Silicon substituting for nitrogen in InAl7N8 [Cm] (ordered-alloy cell, site 2a, Al coordination number 4, mean interatomic distance to these Al atoms 1.94 Å) was studied in HSE06 (remark: an unsure finite-size correction; the host's gap may be too narrow; not checked against measurements), where its charge-state transition level (5+/+) referenced to the VBM equals 1.39 eV and its charge-state transition level (5+/+) under the CBM equals 3.16 eV.